{"compound": "Pb6Se5S", "space_group": "P-62m", "method": "DFT-r2SCAN", "theoretical E_g [eV]": 0.16}
{"compound": "Ti4ZrHfN6", "space_group": "P3m1", "system": "F_N center (site 2 of 6), 1 out of 24", "method": "TM", "mean density of states in a window of roughly ±0.4 eV centred on E_F [states/eV per atom]": 0.407}
{"compound": "Ti2As", "space_group": "I4/mmm", "system": "(001) surface, 21.1 Å film", "method": "optB88-vdW", "theoretical E_g [eV]": 0.00}
{"compound": "Sc4GaGeC2", "space_group": "P-6m2", "method": "MACE-MPA-0 (machine-learned potential)", "single-crystal elastic constant C44 [GPa]": 60.58, "ν_H": 0.218, "speed of sound (longitudinal, polycrystalline) [km/s]": 6.184, "shear sound speed (polycrystalline) [km/s]": 3.715, "θ_D^el [K]": 476.9}
{"compound": "AuPt2 (110) surface", "space_group": "I4/mmm", "system": "d_slab = 4.0 Å", "method": "DFT-HSE06", "work function φ [eV]": 5.71}
{"compound": "Ga3Zn3V", "space_group": "R-3m", "system": "Al_Zn center, 1 out of 12", "method": "SevenNet-0 (machine-learned potential)", "ΔE_sub [eV]": -0.12}
{"compound": "tungsten diselenide (WSe2)", "space_group": "P-6m2", "method": "r2SCAN+rVV10", "cell parameter a [angstrom]": 3.303, "lattice parameter c [angstrom]": 26.51}
{"compound": "CdInGaSiAs4", "space_group": "I-4", "method": "vdW-DF3-opt2", "theoretical E_g [eV]": 0.00}